First-principles data

crystal  space group  case  theory  remark  result
YbGa(110)  Pm3̄m, cubic  5.0 Å thin film  MS-PBEl  -  work function 2.90 eV
Y₅Rh₂Au  Fmmm, orthorhombic  neutral vacant Rh site (Va_Rh), relative to the pure elements, supercell of 32 atoms  DFT (r2SCAN)  -  defect formation enthalpy ΔH_f 2.55 eV
Co3Ga4  R-3m  (0001) surface, 12.8 Å film  DFT (PBEsol)  -  computed band gap 0.00 eV
CaIrFeGe₂(100)  I4̄m2, tetragonal  6.1 Å thin film  SOGGA  doubtful: it includes the strain energy of another functional's geometry  E_surf 1.67 J/m2
Cs₂NaVO₄(010)  P2₁/m, monoclinic  12.3 Å thin film  DFT (PBEsol)  -  computed min. direct gap 3.710 eV
Mg₃IrCu₂(101̄0)  P3̄m1, trigonal  11.4 Å thin film  SevenNet-l3i5 (machine-learned potential)  -  E_surf 1.30 J/m2
HfNb2Ga3  P2/m  -  DFT (r2SCAN)  -  atomic volume 16.9 Å³ per atom
fluorite UO₂  -  substitutional N impurity at the O site (N_O), substitution level 1/16  DFT (PBEsol)  -  cell length a 5.345 Å; average bond length at the dopant site (4 nearest neighbors) 2.278 Å; change in average atomic volume -0.575 %